Calculated properties

With r2SCAN meta-GGA, we obtain for an extra Ti atom in silicon-rich hydrogenated amorphous silicon nitride (SiN:H) with 13% H (charge 0, mean over cells' lowest sites) (remark: this method missed its lab check; the glass is a bond-switching model) a distance from Ti to its nearest atom of 1.89 Å.